Formula  Space group  Case  Functional  Remark  Result
Ta<sub>4</sub>Hf<sub>3</sub>VC<sub>6</sub>  P1, no. 1  -  SevenNet-l3i5 (machine-learned potential)  -  energy of formation -0.7 eV/atom
Pt<sub>2</sub>NiCu<sub>9</sub>  P-3m1, no. 164  -  SevenNet-0 (machine-learned potential)  -  shear modulus (Hill average) 43.68 GPa; Young's modulus (Hill average) 119.9 GPa; elastic constant C11 228.6 GPa; elastic constant C12 127.1 GPa; elastic constant C13 115.1 GPa; elastic constant C33 233.8 GPa
FeCo<sub>23</sub>Ni<sub>6</sub>Cu<sub>6</sub>  P31m, no. 157  -  HSE  doubtful: the run may have ended in a false, metastable or unconverged electronic or spin state  density of states within about 0.4 eV of the Fermi level 0.349 states/eV per atom; spin polarisation near the Fermi level -38.68 %; largest spin moment on one atom 3.261 μB
CuSnSb  F-43m, no. 216  (110) face, 11.4 Å thin film  PET-MAD-S 1.6 (machine-learned potential)  -  surface energy 0.4 J/m2